Simulation summary

crystal & space group & case & method & result \\
\hline
CaPb$_2$Te$_3$ & I4/mmm & - & LDA & average electron effective mass 0.14 m₀ \\
Ir$_3$Al & I4/mcm & +2% (001) biaxial strain, out-of-plane dimension fixed & PET-MAD-S 1.6 (machine-learned potential) & strain energy per atom 19.95 meV atom⁻¹; mean in-plane stress σ$_∥$ (positive = tensile) 10.85 GPa \\
In$_3$GaTeSe$_3$ & R3m & - & TM & average electron effective mass 0.11 m₀ \\
Hf$_6$CoGa$_2$ & P$\bar{6}$2m & pressurized to 16 GPa & PBEsol & reflectance (589 nm) 52.61 %; n(589 nm) 3.491; n(193 nm) 1.672 \\